DFT results

r2SCAN+rVV10 gives K3N in P4/mmm a calculated density of 1.25 g/cm³, an energy above the lowest-energy combination of other phases of 491 meV per atom, a cohesive energy Ec of 1.50 eV atom⁻¹ and a N(EF) of 0.09 per eV per atom.
r2SCAN+U gives Ba2CrUO6 in Fm-3m a calculated density of 7.62 g/cm³ and an energy above the lowest-energy combination of other phases of -62 meV per atom.
r2SCAN+rVV10 gives NiTaTe5 in Cmcm a calculated density of 7.80 g/cm³, an energy above the lowest-energy combination of other phases of -21 meV per atom, a cohesive energy Ec of 4.01 eV atom⁻¹ and a N(EF) of 0.27 per eV per atom.
DFT (PBE) gives HfGeO4 in Cmcm a calculated density of 6.46 g/cm³, an energy above the lowest-energy combination of other phases of 108 meV per atom and a cohesive energy Ec of 6.20 eV atom⁻¹.
r2SCAN+rVV10 predicts that ordered Mg2.5Cd0.5As2 in P3m1 has a calculated density of 4.17 g/cm³ and a cohesive energy Ec of 2.92 eV atom⁻¹.
r2SCAN+rVV10 gives YBiSe3 in R3m a calculated density of 6.22 g/cm³ and a cohesive energy Ec of 4.28 eV atom⁻¹.
DFT (r2SCAN) gives Na2Fe2F13 in P-1 a calculated density of 3.01 g/cm³, an energy above the lowest-energy combination of other phases of -57 meV per atom and a cohesive energy Ec of 3.49 eV atom⁻¹.
DFT (r2SCAN) predicts that Ca4Zr5Te4O26 in C2 has a calculated density of 4.92 g/cm³ and a cohesive energy Ec of 5.65 eV atom⁻¹.
DFT (PBE) predicts that V2FeB4 in Immm (without spin polarization) has a calculated density of 5.72 g/cm³, a cohesive energy Ec of 6.31 eV atom⁻¹ and a N(EF) of 0.60 per eV per atom.
DFT (r2SCAN) gives ScRh2Cu in Fm-3m a calculated density of 9.04 g/cm³, an energy above the lowest-energy combination of other phases of 78 meV per atom, a cohesive energy Ec of 5.21 eV atom⁻¹ and a N(EF) of 1.01 per eV per atom.
r2SCAN+rVV10 gives Li5Fe2N4 in I222 a calculated density of 3.22 g/cm³, an energy above the lowest-energy combination of other phases of 39 meV per atom and a cohesive energy Ec of 3.88 eV atom⁻¹.
r2SCAN+rVV10 gives Cu3Ni2S12 in P2/m a calculated density of 4.11 g/cm³, an energy above the lowest-energy combination of other phases of 34 meV per atom, a cohesive energy Ec of 3.72 eV atom⁻¹ and a N(EF) of 0.40 per eV per atom.
DFT (r2SCAN) predicts that BaPt2Cd3 in P6/mmm (without spin polarization) has a calculated density of 10.33 g/cm³, a cohesive energy Ec of 3.28 eV atom⁻¹ and a N(EF) of 0.41 per eV per atom.
DFT (PBE) gives ZrOsGa in P-62m a calculated density of 11.27 g/cm³, a cohesive energy Ec of 6.20 eV atom⁻¹ and a N(EF) of 0.82 per eV per atom.
DFT (r2SCAN) gives AgBaF4 in I4/mcm a calculated density of 5.03 g/cm³, an energy above the lowest-energy combination of other phases of -9 meV per atom and a cohesive energy Ec of 4.17 eV atom⁻¹.
PBE+D3 gives H2Cl2O5 in P1 a calculated density of 1.89 g/cm³.